{"formula": "BaSr(O₂)₂", "sg": "Cmmm, orthorhombic", "xc": "r2SCAN+rVV10", "formation energy [eV atom⁻¹]": -2.13}
{"formula": "LaZn3As3", "sg": "Pnma", "xc": "r2SCAN+rVV10", "theoretical VBM–CBM gap [eV]": 0.31}
{"formula": "Zr₈Pd₃In(001) surface", "sg": "P4/mmm, tetragonal", "xc": "DFT-r2SCAN", "H adsorption energy (r2SCAN) [eV]": -0.89, "OOH adsorption energy (r2SCAN) [eV]": 2.939, "ΔE(H*) − ΔE(OOH*) computed with r2SCAN [eV]": -3.83}
{"formula": "Sb₈Te₃", "sg": "R3̄m, rhombohedral", "case": "elements: metals", "xc": "DFT-r2SCAN", "formation energy E_f of the most favorable swap defect between two different elements [eV]": 0.28}